At the the study of a defect in DD-RSH-CAM (with r²SCAN+rVV10's lattice and size correction) level, a nitrogen monovacancy in ZnInAlSnN4 (No. 4) shows a distance of the anion vacancy's deepest level from a band edge, by DD-RSH-CAM of 0.44 eV. At the the study of a defect in DD-RSH-CAM (on r²SCAN's structures) level, a nitrogen monovacancy in ZnGa2SnN4 (No. 36) shows a distance of the anion vacancy's deepest level from a band edge, by DD-RSH-CAM of 0.39 eV.